First-principles data

r2SCAN meta-GGA predicts that AuSbTe (P3m1, no. 156) has a formation energy per atom of -0.08 eV per atom.

HSE06 with spin-orbit coupling predicts that GaCd2AgSe2S2 (Cm, no. 8) has a calculated band gap of 0.96 eV.